* Sc4InN5 (I4/mmm), (110) surface, 6.8 Å film: PET-OMat-S (machine-learned potential) surface formation energy 1.03 J/m^2
* La4InSnGe4 (P4/m, no. 83), neutral Ge vacancy (V_Ge), 30-atom cell, from the pure elements: PBE+D3(BJ) (remark: doubtful: it includes the strain energy of another functional's geometry) formation enthalpy 1.74 eV
* Si3Ge3N8 (Pm), Se substituting for N (site 2 of 8), 6.25% Se: GGA-PBEsol unit-cell edge length a 7.951 Å, unit-cell edge length b 2.993 Å, unit cell dimension c 8.127 Å, average of the 3 shortest interatomic distances from the doping site 2.427 Å, relative change in volume per atom 3.452 %
* SiCO4 (Cc, no. 9): GGA-PBE (remark: doubtful) conduction-band effective mass 1.35 mₑ
* LiFeP (P4/nmm, no. 129), (100) slab, 9.1 Å film: PET-OMat-S (machine-learned potential) surface formation energy 1.51 J/m^2
* Sb2S3 (C2/m, no. 12), freestanding sheet, 2 layers: GGA-PBE IP 5.71 eV
* HfSi3O8 (Immm, no. 71): LAK conduction-band effective mass 0.88 mₑ
* Y2Zr2O7 pyrochlore: r²SCAN enthalpy of formation -3.84 eV per atom [observed: Y2Zr2O7 (Fm-3m): formation enthalpy = -985.18 kcal/mol, or -3.8838 eV/atom (298 K)]
* zinc-blende Si0.5Ge0.5 (F-43m, no. 216), (110) slab, 7.9 Å film, hydrogen-capped: HSEsol calculated band gap E_g 1.83 eV [observed: Si0.5Ge0.5 (alloy, amorphous): optical gap = 1.43 eV (film, hydrogenated a-Si,Ge:H, about 50 at.% Ge, magnetron sputtered, Tauc plot)]
* Ag2S (Cmcm, no. 63), (010) slab, 3.5 Å film: GGA-PBE (remark: doubtful: it includes the strain energy of another functional's geometry) surface formation energy 0.06 J/m^2
* Ni2B (I4/mcm), neutral Ni vacancy, 24-atom cell: GGA-PBEsol electronic density of states near the Fermi level (within about 0.4 eV) 0.617 states/eV per atom
* Mg3SSe2 (P3m1, no. 156), (11-20) slab, 8.3 Å film: PBE0@PBE calculated minimum vertical band gap 4.591 eV
* ZnSnAs2 (P-4m2, no. 115), In on the Zn site (In_Zn), 1 in 8: r2SCAN+SOC (remark: doubtful: it includes the strain energy of another functional's geometry) substitutional energy 0.53 eV
* ScLaBiFeO6 (R3, no. 146): GGA-PBEsol (remark: not the ground state) unit-cell edge length a 5.652 Å, unit cell dimension c 13.83 Å
* ordered Ga0.5Al0.5N (P3m1, no. 156), (11-20) slab, 7.9 Å film: HSE06@PBE calculated minimum vertical band gap 3.284 eV
* Ge2HfSiN4O2 (P1, no. 1): SCAN (remark: doubtful: it includes the strain energy of another functional's geometry) enthalpy of mixing ΔH_mix from the Cm end members GeSiN2O and GeHfN2O 26.02 meV atom⁻¹